DFT results

1. H_i in a-In-W-Zn-O (In:W:Zn = 3:1:2): DD-PBE0 (remark: a learned potential made the glass; not checked against measurements; leaves out levels buried in the valence band) site standard deviation of the occupied KS defect level for hydroxyl plus two trapped electrons at charge -1 0.36 eV
2. H at an interstitial site in amorphous In-Sb oxide (In:Sb = 5:1 at. ratio): HSE06 (remark: a learned potential made the glass; not checked against measurements; leaves out levels buried in the valence band; some of its traps are shallow in r2SCAN, and may ionise in a larger cell) site standard deviation of the occupied KS defect level for hydroxyl plus two trapped electrons at charge -1 0.44 eV